Calculated properties

Compound & System & Theory & Remark & Trap energy E$_{T}$ − E$_{V}$ for the +2/+1 transition, with respect to the a-Hf$_{0.5}$Zr$_{0.5}$O$_{2}$ valence band [eV] \\
\hline
near-interface oxygen vacancy in a-Hf$_{0.5}$Zr$_{0.5}$O$_{2}$/a-SiO$_{2}$ & 1.2 Å into the a-Hf$_{0.5}$Zr$_{0.5}$O$_{2}$ from interface 1 & HSE06 hybrid DFT & one site in one model; a metastable level; a nearby site is lower; a lower state of another sort isn't counted; a lower structure may be missing; this method missed its lab check & 4.11 \\